At the LDA level, Be-alloyed rock-salt MgO containing 2 Be in place of Mg per 16 formula units (one quasi-random cell, (111) film clamped to the lattice of VN, space group P1, pseudocubic axes a ≤ b ≤ c) (remark: not checked against measurements) shows an a-axis lattice constant of 4.083 Å, a lattice constant b of 4.085 Å, a lattice constant c of 4.085 Å, a formula unit volume V_fu of 17.03 Å3 and a largest departure of a unit-cell angle from 90° of 1.1 deg.

According to r2SCAN+rVV10, perovskite-phase BaTiO3 with Zr occupying 4 of the Ti sites in 8 formula units (one quasi-random cell, stress-free, space group Cc, pseudocubic axes a ≤ b ≤ c) (remark: not checked against measurements) has an a-axis lattice constant of 4.103 Å, a lattice constant b of 4.108 Å, a lattice constant c of 4.108 Å, a formula unit volume V_fu of 69.22 Å3, an average M–X–M angle between connected octahedra of 175.4 deg and a largest departure of a unit-cell angle from 90° of 0.1 deg.

At the PBEsol level, Hf-doped wurtzite ZnO with Hf on 4.17% of cation sites and charge-compensating vacancies on 4.17% of cation sites (stress-free, one quasi-random Zn44Hf2O48 cell) (remark: not checked against measurements) shows an a-axis lattice constant of 3.249 Å and a c of 5.160 Å.

At the r2SCAN+rVV10 level, w-GaN with 6.25% O on the anion sublattice and 2.08% compensating vacancies on the cation sublattice (stress-free, Ga47N45O3 cell) (remark: not checked against measurements) shows an a-axis lattice constant of 3.178 Å and a c of 5.166 Å.